Computed values

Q: What does PBE give for WSO6 (P4/mmm)?
A: The cell volume per atom is 12.4 Å3/atom.